orthorhombic Na2HoWO4(PO4) (Ibca, no. 73) by r²SCAN -> E(VB) − E(VB−1) 0.00 eV
monoclinic sodium lanthanum yttrium oxide (Na2LaYO4) (P2/m, no. 10) by r²SCAN -> E(VB) − E(VB−1) 0.00 eV
monoclinic C14H14ClN3O2 (P2_1, no. 4) by r2SCAN+rVV10 -> E(VB) − E(VB−1) 0.01 eV
trigonal magnesium zinc arsenide (MgZn2As2) (P-3m1, no. 164) by r²SCAN -> E(VB) − E(VB−1) 0.00 eV
IrPTe (P213) by r²SCAN -> E(VB) − E(VB−1) 0.25 eV
tetragonal Ba8Sb4H2O (I4/mmm, no. 139) by r2SCAN+rVV10 -> E(VB) − E(VB−1) 0.00 eV
SrY2F8 (C2/m) by r²SCAN -> E(VB) − E(VB−1) 0.14 eV
monoclinic MgTiSiO5 (Cc, no. 9) by r²SCAN -> E(VB) − E(VB−1) 0.00 eV